DFT results

[PBEsol+D3] MgBaNa₂PNO₈ (No. 143) (remark: doubtful: it includes the strain energy of another functional's geometry): energy of mixing from Na2BaMgP2O8 and Na2BaMgN2O8 in the P-3 structure = 7.898 meV/atom